First-principles data

According to r2SCAN meta-GGA, half-Heusler ThNiSn has an average self-force constant of Th of 165 N/m, an average self-force constant of Ni of 63 N/m and an average self-force constant of Sn of 123 N/m.

According to r2SCAN meta-GGA, double perovskite Ba2ScSbO6 (600 K) has a cubic anharmonic force as a percentage of the harmonic force at classical thermal displacements of 20, a 4ph percentage of the scattering rate of heat-carrying modes of 12 and a tunnelling contribution as a percentage of thermal conductivity of 10.

At the r2SCAN+rVV10 level, NiS6F2 in #12 (remark: without LO-TO splitting) shows a top zone-centre optical mode of 627 1/cm.

At the r2SCAN+rVV10 level, CsAgTeS3 in #14 (300 K) shows a Λ_median of heat-carrying phonons of 18 nm, a thermal-conductivity-weighted median phonon group velocity of 1.5 km/s and a τ_median of heat-conducting phonons of 10 ps.

According to r2SCAN + SOC, conduction-band electrons in NaScSi2O6 pyroxene (remark: The electrons are so heavy that they may hop rather than move in bands, which the calculation assumes) has a 900 K Seebeck coefficient when doped to 1e+18 carriers per cubic centimeter of -843 μV/K, a 900 K Seebeck coefficient when doped to 1e+19 carriers per cubic centimeter of -645 μV/K, a 900 K Seebeck coefficient when doped to 1e+20 carriers per cubic centimeter of -446 μV/K and a 900 K Seebeck coefficient when doped to 1e+21 carriers per cubic centimeter of -246 μV/K.

At the r2SCAN+rVV10 level, GaSiS3 in #162 shows a one-dimensional rms displacement of Ga atoms at 298 K of 0.118 Å, a one-dimensional rms displacement of Si atoms at 298 K of 0.097 Å and a one-dimensional rms displacement of S atoms at 298 K of 0.103 Å.

According to r2SCAN+U, Fe(SeO4)F in C2/c (at 300 K) has a median speed of the phonons responsible for heat conduction along the hardest heat-flow direction of 1.5 km/s and a median τph (heat carriers, lowest-κ direction) of 3.7 ps.

At the r2SCAN + SOC level, p-type carriers in aluminium vanadate (AlVO4) in #186 shows a peak τ-scaled power factor σS²/τ at 300 K of 34 ×10¹⁰ W/(m K² s), a peak τ-scaled power factor σS²/τ at 600 K of 55 ×10¹⁰ W/(m K² s) and a peak τ-scaled power factor σS²/τ at 900 K of 66 ×10¹⁰ W/(m K² s).